Computed values

CH2NH on the (321) surface of molybdenum
functional: rev-vdW-DF2
remark: this method missed its lab check
adsorption energy (negative if bound): -2.68 eV
formation energy (against CH4(g), NH3(g) and H2(g)): -0.27 eV

Zr(NEtMe)4 adsorbed on a free monolayer of MoS2, molecular adsorbate, areal density 0.72 nm⁻²
functional: HSE06-D3//r²SCAN+rVV10
remark: not checked against measurements
adsorption energy (negative if bound): -1.32 eV

PH3 on clean Si(100)-p(2×2) with buckled dimers, molecular adsorbate, areal density 0.85 nm⁻²
functional: r²SCAN+rVV10
remark: this method missed its lab check
adsorption energy (negative if bound): -1.29 eV

iPrOH adsorbed on bare InP(110), molecular adsorbate, areal density 0.68 nm⁻²
functional: RPBE-D3//r²SCAN+rVV10
remark: the same calculation in r2SCAN+rVV10 missed its lab check
adsorption energy (negative if bound): -0.87 eV

AlMe2Cl adsorbed on fluorinated monoclinic HfO2(001), with 7.6 bridging F per nm², molecular adsorbate, areal density 0.95 nm⁻²
functional: RPA@PBEsol//r²SCAN+rVV10
remark: not checked against measurements; one of several forms of this termination; counts from the monomer, though the vapour can be largely dimers; the surface is metastable, as it has a lower form
adsorption energy (negative if bound): -1.94 eV

SF6 on the α-cristobalite SiO2(101) facet with 4.9 Si–CH3 moieties per nm², molecular adsorbate, areal density 0.61 nm⁻²
functional: ωB97M-V//r²SCAN+rVV10
remark: not checked against measurements
adsorption energy (negative if bound): -0.21 eV

ZrCp(NMe2)3 adsorbed on hydroxylated anatase TiO2(001), with 4.7 terminal OH per nm², molecular adsorbate, areal density 0.78 nm⁻²
functional: HSE06-D3//r²SCAN+rVV10
remark: not checked against measurements; the real surface's reconstruction is left out; at best metastable, as a reacted form is lower in r2SCAN+rVV10
adsorption energy (negative if bound): -1.27 eV

Zn(acac)2 on hydroxyl-terminated α-Al2O3(0001) with 15.3 nm⁻² bridging OH, molecular adsorbate, areal density 0.73 nm⁻²
functional: HSE06-D3//r²SCAN+rVV10
remark: not checked against measurements
adsorption energy (negative if bound): -2.14 eV

adsorbed AlCl3 on a fluorinated wz-ZnO (10-10) surface carrying 11.9 F atoms per nm², molecular adsorbate, areal density 0.75 nm⁻²
functional: r²SCAN+rVV10
remark: not checked against measurements; counts from the monomer, though the vapour can be largely dimers; the surface is metastable, as it has a lower form; at best metastable, as a reacted form is lower in r2SCAN+rVV10; a bond of the surface opens
adsorption energy (negative if bound): -2.40 eV

HfCl4 on fluorinated rutile GeO2(110) (5.6 terminal F and 5.6 bridging F per nm²), molecular adsorbate, areal density 0.93 nm⁻²
functional: RPBE-D3//r²SCAN+rVV10
remark: not checked against measurements; depends on the slab's thickness
adsorption energy (negative if bound): -0.32 eV

CH2NH adsorbed on Al-terminated Al3Ti(110)
functional: optB88-vdW//rev-vdW-DF2
remark: the same calculation in rev-vdW-DF2 missed its lab check
adsorption energy (negative if bound): -1.64 eV
formation energy (against CH4(g), NH3(g) and H2(g)): 0.71 eV

ZnMe2 adsorbed on hydroxylated monoclinic ZrO2(-111), with 4.5 bridging OH per nm², coverage 0.75 per nm², intact
functional: HSE06-D3//r²SCAN+rVV10
remark: not checked against measurements; a bond of the surface opens
adsorption energy (negative if bound): -1.48 eV

O3 on the clean rutile SnO2(110) surface, molecular adsorbate, areal density 0.78 nm⁻²
functional: r²SCAN+rVV10
remark: depends on the slab's thickness
adsorption energy (negative if bound): -1.22 eV

cyclic CH(SiH3)CHCHCHCH adsorbed on Si-terminated Mo3Si(110)
functional: optB88-vdW//rev-vdW-DF2
remark: the same calculation in rev-vdW-DF2 missed its lab check
adsorption energy (negative if bound): -1.85 eV
formation energy (against SiH4(g), CH4(g) and H2(g)): 4.11 eV

W(CO)6 adsorbed on bare W(110), coverage 0.88 per nm², intact
functional: r²SCAN+rVV10
remark: this method missed its lab check; partly dissociated, with a bond stretched by over 18%; at best metastable, as a reacted form is lower in r2SCAN+rVV10
adsorption energy (negative if bound): -5.54 eV

BCl3 on bare C54-phase TiSi2(001), molecular adsorbate, areal density 0.64 nm⁻²
functional: r²SCAN+rVV10
remark: not checked against measurements; the thin slab distorts; the surface is metastable, as it has a lower form
adsorption energy (negative if bound): -2.47 eV